compound; symmetry; method; ion-clamped dielectric constant; min ω_opt(Γ) [1/cm]; maximum zone-center phonon frequency with LO-TO splitting [1/cm]; average frequency of the IR-active modes [1/cm]
ThZr2GeO8; Cm; r²SCAN; 4.54; 95; 789; 136